{"compound": "Li2ThSr2Te5", "space_group": "C2/m", "method": "HSE06", "formation energy from the elements [eV atom⁻¹]": -1.53}
{"compound": "Ru2GeAl", "space_group": "P4/mmm", "method": "r2SCAN+rVV10", "formation energy from the elements [eV atom⁻¹]": -0.52}
{"compound": "ordered Hf0.25Ti0.75O2", "space_group": "C222", "method": "r2SCAN", "formation energy from the elements [eV atom⁻¹]": -3.42}
{"compound": "ordered CuIn0.5Al0.5Te2", "space_group": "I-4", "method": "HSE06", "formation energy from the elements [eV atom⁻¹]": -0.47}
{"compound": "ordered Ti2Mo0.5W0.5Al3", "space_group": "C2/m", "method": "r2SCAN", "formation energy from the elements [eV atom⁻¹]": -0.36}
{"compound": "AuW5", "space_group": "Cmmm", "method": "r2SCAN", "formation energy from the elements [eV atom⁻¹]": 0.30}
{"compound": "AgH4MoNS4", "space_group": "I-4", "method": "r2SCAN+D3(BJ)", "formation energy from the elements [eV atom⁻¹]": -0.47}
{"compound": "Lu2Si2O7", "space_group": "C2/m", "method": "r2SCAN", "formation energy from the elements [eV atom⁻¹]": -3.52}
{"compound": "Sn2Cu2Ba", "space_group": "C2/m", "method": "SG4", "formation energy from the elements [eV atom⁻¹]": -0.41}
{"compound": "In2ZrCl6", "space_group": "P-3m1", "method": "LDA", "formation energy from the elements [eV atom⁻¹]": -1.57}
{"compound": "ScKRbF5", "space_group": "Pmmm", "method": "PBEsol", "formation energy from the elements [eV atom⁻¹]": -3.39}
{"compound": "Au3Nb", "space_group": "P4/mmm", "method": "vdW-DF3-opt2", "formation energy from the elements [eV atom⁻¹]": -0.13}
{"compound": "MoTiCN", "space_group": "R-3m", "method": "HSE06", "remark": "doubtful: it includes the strain energy of another functional's geometry", "formation energy from the elements [eV atom⁻¹]": -0.69}
{"compound": "ordered Cd0.4Zn0.6Se0.2Te0.8", "space_group": "R3m", "method": "r2SCAN+rVV10", "remark": "doubtful: it includes the strain energy of another functional's geometry", "formation energy from the elements [eV atom⁻¹]": -0.55}
{"compound": "InSrRb2", "space_group": "P4/mmm", "method": "HSE06", "formation energy from the elements [eV atom⁻¹]": 0.19}
{"compound": "InAgS2O8", "space_group": "C2/m", "method": "PBEsol", "formation energy from the elements [eV atom⁻¹]": -1.33}
{"compound": "LaYPt2B2N2", "space_group": "P4mm", "method": "HSE06", "remark": "doubtful: it includes the strain energy of another functional's geometry", "formation energy from the elements [eV atom⁻¹]": -1.22}
{"compound": "CuPd2In", "space_group": "Fm-3m", "method": "MACE-MPA-0 (machine-learned potential)", "formation energy from the elements [eV atom⁻¹]": -0.40}
{"compound": "Pd2K4S5O", "space_group": "Cm", "method": "PBEsol", "formation energy from the elements [eV atom⁻¹]": -0.67}
{"compound": "RhNi3Al4", "space_group": "Im-3m", "method": "r2SCAN", "formation energy from the elements [eV atom⁻¹]": -0.76}
{"compound": "ordered Hf0.5Ti0.5S2", "space_group": "P2/m", "method": "r2SCAN+D3(BJ)", "formation energy from the elements [eV atom⁻¹]": -1.72}
{"compound": "Pb7S2Se2Te3", "space_group": "C2/m", "method": "optPBE-vdW", "formation energy from the elements [eV atom⁻¹]": -0.54}
{"compound": "CsSnGaF6", "space_group": "P1", "method": "r2SCAN", "formation energy from the elements [eV atom⁻¹]": -2.80}
{"compound": "Al2Sc3YN6", "space_group": "P2/m", "method": "PBEsol", "formation energy from the elements [eV atom⁻¹]": -1.60}